First-principles data

| Compound | Case | Method | Remark | Activation energy (E_a) relative to the adsorbed reactant state [eV] |
|---|---|---|---|---|
| reaction Ru(Me-amd)2(CO)2* → Ru(Me-amd)2(CO)* + CO* on Ru(10-15) precovered with 10.6 B per nm² | 1.69 nm² cell, Me-amd: N,N'-dimethylacetamidinate | r²SCAN+rVV10//rev-vdW-DF2 | the same calculation in rev-vdW-DF2 missed its lab check on clean surfaces' barriers; the surface itself rearranges; a bond is so stretched that an adsorbate may be little more than its pieces; the barrier may be far too high, as the path may not begin at the reactant's lowest pose; the saddle has no imaginary mode on a rigid slab; the search may have missed a lower arrangement of the layer | 0.33 |
| conversion of adsorbed Rh(acac)(CO)2 into Rh(CH3C(O)CHC(CH2)O)(CO)2* and H* on Rh(211) pre-covered with 7.9 O atoms nm⁻² | 1.78 nm² cell, acac: acetylacetonate | rev-vdW-DF2 | this method missed its lab check on clean surfaces' barriers; the surface itself rearranges; the layer rearranges into a higher form than its reference, and a lower one may exist | 0.97 |
| the reaction Zn(C2H5)2* → Zn(C2H5)* + C2H5* on Ir(111) precovered with 1.9 hfac per nm² | 1.61 nm² cell, hfac: hexafluoroacetylacetonate | RPBE//rev-vdW-DF2 | further bonds break past the saddle; the reactant is unbound in this method, so this means little | 0.00 |
| dissociation of adsorbed MoCl4 into adsorbed MoCl3 and Cl on Al-precovered Mo(321) (5.4 Al atoms per nm²) | 1.11 nm² cell | r²SCAN+rVV10//rev-vdW-DF2 | the same calculation in rev-vdW-DF2 missed its lab check on clean surfaces' barriers; it may split as it lands | 0.14 |